## monoclinic Rb₃AgAu₂Bi₂ (No. 12)
r2SCAN+rVV10 results
crystallographic density Dx: 7.35 g/cm^3
decomposition energy (negative if stable): 6 meV atom⁻¹
E_coh: 2.68 eV per atom